First-principles data

AlN (aluminium nitride), cobalt interstitial defect (Co(i)) by DD-RSH-CAM (remark: a lower state may be missing; a further charge may be stable; this method missed its lab check) -> highest stable charge 2 e
polar orthorhombic (Pca21) Hf0.5Zr0.5O2 with Ga on 12.5% of the cation sites and compensating vacancies on 3.12% of the O sites, (001) film at +2% biaxial strain, one quasi-random Hf14Zr14Ga4O62 cell, single domain, axis 1 the long one and 3 along the polarization as counted from fluorite by r2SCAN+rVV10 (remark: the polar phase is strongly distorted) -> clamped-ion piezoelectric constant e33 0.38 C/m², internal-strain part of the piezoelectric constant e33 -2.25 C/m², clamped-ion elastic constant C33 412 GPa
Si-doped GaN (P63mc, 2.78% of N sites substituted, 1.2×10²¹ cm⁻³), periodic array of neutral dopants, at the undoped r2SCAN lattice, no spin-orbit coupling by HSE06 on r2SCAN geometries (remark: not checked against measurements) -> shift of the conduction band edge on doping (aligned at the host's cores) 0.111 eV, spectral weight kept by the conduction band edge 93 %, share of the conduction band edge on Si 0.9 %, spin splitting of the conduction band edge (minority minus majority) 0.014 eV
free-standing (-101) slab of monoclinic (P21/c) ZrO2 with 8 cation layers, with 3 H2O taken up on each face per 35 Å² cell by r2SCAN+rVV10 (remark: not checked against measurements) -> surface stress along the cell's 5.23 Å edge (positive if tensile) 1.83 N/m, surface stress perpendicular to the cell's 5.23 Å edge (positive if tensile) -0.79 N/m, magnitude of the shear surface stress along the cell's 5.23 Å edge 0.01 N/m
orthorhombic AsCd4Cu7 (Pnnm), r2SCAN structure, axes c < a < b by r2SCAN + SOC -> ballistic conductance per area (across the (001) plane) 0.430 ×10¹⁵ S/m², ballistic conductance per area (across the (100) plane) 0.404 ×10¹⁵ S/m², ballistic conductance per area (across the (010) plane) 0.442 ×10¹⁵ S/m², ballistic conductance per area (across the (110) plane) 0.423 ×10¹⁵ S/m², ballistic conductance per area (across the (101) plane) 0.415 ×10¹⁵ S/m², ballistic conductance per area (across the (011) plane) 0.441 ×10¹⁵ S/m²
bare, unpassivated amorphous InGaZnO4, C atom (bonded to 3 H and Al; C-Al 2.03 Å) of intact adsorbed AlMe3, coverage 0.86 per nm² by PBEsol ΔSCF on r2SCAN+rVV10 geometries (remark: its lab check passed, but had no case like this; one small patch, and a learned potential made the glass; at best metastable, as a reacted form is lower) -> core-level C 1s binding energy (from the vacuum level of the adsorbate-free surface, calibrated to one measured line) 289.60 eV
CH3NHCH on the (0001) surface of cobalt by optB88-vdW//rev-vdW-DF2 (remark: the same calculation in rev-vdW-DF2 missed its lab check) -> formation energy (against CH4(g), NH3(g) and H2(g)) 1.81 eV
hydroxylated wurtzite ZnO(0001) with 5.6 bridging OH/nm², reaction O-H* + Sn(iPr)(NMe2)3 → O-Sn(iPr)(NMe2)2* + HNMe2 (first ligand exchange), 1.08 nm² cell by r2SCAN+rVV10 (remark: the polar slab has an unscreened field) -> H-N distance at the transition state (a bond that the reaction forms) 1.34 Å, Sn-O distance at the transition state (a bond that the reaction forms) 2.08 Å, O-H distance at the transition state (a bond that the reaction breaks) 1.18 Å, Sn-N distance at the transition state (a bond that the reaction breaks) 2.30 Å, lower bound on the transition state's imaginary frequency 982 cm-1
reaction of adsorbed H2 with adsorbed Cl to give adsorbed HCl and adsorbed H on Rh(111) pre-covered with 4.0 Cl atoms per nm², 1.01 nm² cell by r2SCAN+rVV10//rev-vdW-DF2 (remark: the same calculation in rev-vdW-DF2 missed its lab check on clean surfaces' barriers; an adsorbed state may be short-lived; a stray imaginary mode, so a lower structure may lie near; DFT didn't follow the whole path; the slab's lower magnetic state isn't used; the top lies below the separated reactants or products) -> reverse activation barrier from the separately adsorbed products -0.12 eV
Co substituting for Si at the coincidence interface of B20 CoSi(001) with two sheets of graphene, one antisite atom per 0.77 nm², matched at 4:15 surface cells, rotated by 15°, graphene strained by 0.8% and -3% by r2SCAN+rVV10 (remark: the same calculation in r2SCAN missed its lab check; an idealized interface, with no sites tried inside the graphene; the host has moments that may be an artifact; the interface was relaxed in a higher electronic state) -> Rice-Wang change in the work of separation per antisite atom (negative if embrittling) (antisite atom on the CoSi fracture surface) 0.09 eV, change in the work of separation per area (antisite atom on the CoSi fracture surface) 0.02 J/m²
clean Si(001)-2×1, band of the antisymmetric Ge-H stretch of GeH2 bonded to Ge (one mode per cell) at the reacting site after the step Ge2H6(g) → Ge2H5* + H* (at neighbouring atoms of two dimers in one row (bare Si and bare Si)), 2.4 nm² cell by rev-vdW-DF2 (remark: the product may have lower forms) -> mean length of the stretching bonds 1.539 Å
Ni in place of one Si atom 4.4 Å below the Co/Si-terminated CoSi(100) surface by rev-vdW-DF2 (remark: this method missed its lab check on pure metals; the clean slab may be magnetic) -> substitution energy (Ni taken from ferromagnetic solid Ni, Si returned to solid Si) 1.58 eV
surface reaction CH3CH(CH3)O* → CH3CHCH3* + O* on the Al-terminated γ-TiAl(110) surface by harmonic transition-state theory on rev-vdW-DF2 (remark: this method missed its lab check on barriers) -> log10 of the forward rate constant in s⁻¹ (200 °C) 4.7, log10 of the forward rate constant in s⁻¹ (300 °C) 6.3, log10 of the forward rate constant in s⁻¹ (400 °C) 7.4, log10 of the backward rate constant in s⁻¹ (300 °C, per site at unit coverages) -2.1
bare Ru(0001) surface, C atom (bonded to 3 H and C) of intact adsorbed EtCOOH, coverage 0.99 per nm² by RPBE ΔSCF on r2SCAN+rVV10 geometries (remark: its lab check passed, but had no case like this; the hole is probably overscreened in this small cell) -> core-level C 1s binding energy (from the Fermi level, calibrated to one measured line) 285.54 eV
amorphous oxide with a metal composition of In:Ga:Zn = 4:2:3, In atom (neighbours O at 2.09, 2.09, 2.12, 2.17 and 2.20 Å; nearest metal In at 3.05 Å; 2.41 Å from the defect) at interstitial H (charge +1; as a hydroxyl; nearest metals Zn at 2.4 Å, In at 2.4 Å, In at 2.7 Å, In at 2.8 Å and In at 3.0 Å) by LAK ΔSCF on r2SCAN geometries (remark: not checked against measurements; a learned potential made the glass; without the cell's charged background, about 0.2 eV higher per unit of positive charge) -> core-level In 3d binding-energy shift (relative to its element's mean in the defect-free film) -0.24 eV
methylated amorphous SiO2 with 2.8 Si-CH3/nm² and 1.4 OH/nm² (model of SiOCH), reaction OH* + EtSH → SEt* + H2O (EtSH = ethanethiol), 1.45 nm² cell by ωB97M-V//r2SCAN+rVV10 with a CCSD(T) cluster correction (remark: r2SCAN+rVV10 missed its lab check on barriers; one patch of a glass that a learned potential made; the slab may have a lower form) -> transition-state energy (relative to the separated reactants) 1.28 eV